Computed values

1. tetragonal ordered CuMnAs₀.₅Sb₀.₅ [P4mm], under uniaxial strain of +2.4% in the [001] direction: PBE (remark: not the ground state) density of states N(E) averaged over approximately EF ± 0.2 eV 0.604 states/eV per atom, near-EF spin polarization -33.67 %, largest single-site spin moment (m_max) 3.429 Bohr magnetons
2. rhombohedral ordered NiGe₀.₂₅Si₀.₇₅ [R3], biaxially strained by -1.2% in the (0001) plane: PBEsol density of states N(E) averaged over approximately EF ± 0.2 eV 0.369 states/eV per atom
3. HfZrN2 [P4/mmm], -1% uniaxial strain along [100]: PBEsol density of states N(E) averaged over approximately EF ± 0.2 eV 0.304 states/eV per atom, average vF 10.21 10⁵ m/s, strain-induced change in total energy 1.337 meV atom⁻¹, applied uniaxial stress (σ > 0 for tension) -3.609 GPa
4. trigonal HfPtSe₃Te [P3m1]: PBE+D3(BJ) density of states N(E) averaged over approximately EF ± 0.2 eV 0.199 states/eV per atom
5. orthorhombic CaCo₂CO [Fmmm]: r²SCAN+rVV10 density of states N(E) averaged over approximately EF ± 0.2 eV 0.470 states/eV per atom
6. cubic AgCu₂Sn [Fm3̄m], biaxially strained by +4.5% in the (111) plane: LDA (VWN) density of states N(E) averaged over approximately EF ± 0.2 eV 0.253 states/eV per atom
7. trigonal Nb₄CN₃ [P3̄m1], biaxially strained by -1.6% in the (112̄0) plane: PBEsol density of states N(E) averaged over approximately EF ± 0.2 eV 0.295 states/eV per atom, strain-induced change in total energy 12.44 meV atom⁻¹, ⟨σ∥⟩ (tension positive) -11.65 GPa
8. orthorhombic Ru₇Rh [Amm2]: rSCAN density of states N(E) averaged over approximately EF ± 0.2 eV 0.832 states/eV per atom
9. tetragonal ordered Hf₀.₅Ti₀.₅N [P4/mmm]: LDA density of states N(E) averaged over approximately EF ± 0.2 eV 0.396 states/eV per atom, average vF 7.575 10⁵ m/s
10. rhombohedral SnSSe [R3m]: TPSS density of states N(E) averaged over approximately EF ± 0.2 eV 0.310 states/eV per atom, average vF 5.538 10⁵ m/s
11. trigonal MoVS₃Te [P3m1], +2.4% equibiaxial strain in (0001), other strain components zero: LDA (remark: doubtful: the average over energy may be far from the value at the Fermi level itself, and can even change the other way) density of states N(E) averaged over approximately EF ± 0.2 eV 0.527 states/eV per atom, near-EF spin polarization -27.88 %
12. tetragonal Hf₂Fe₄SnC [P4/mmm]: PBE (remark: doubtful: the average over energy may be far from the value at the Fermi level itself, and can even change the other way) density of states N(E) averaged over approximately EF ± 0.2 eV 0.206 states/eV per atom
13. ZrMoN2 [P-3m1]: PBEsol density of states N(E) averaged over approximately EF ± 0.2 eV 0.308 states/eV per atom
14. cubic TaRu₂ [Fd3̄m]: PBEsol density of states N(E) averaged over approximately EF ± 0.2 eV 1.221 states/eV per atom
15. Bi-IV, biaxially strained by -1.5% in the (100) plane: PBEsol density of states N(E) averaged over approximately EF ± 0.2 eV 0.539 states/eV per atom, ⟨σ∥⟩ (tension positive) -1.295 GPa
16. LiCu2Zn [P4/mmm]: optB86b-vdW density of states N(E) averaged over approximately EF ± 0.2 eV 0.286 states/eV per atom, average vF 10.33 10⁵ m/s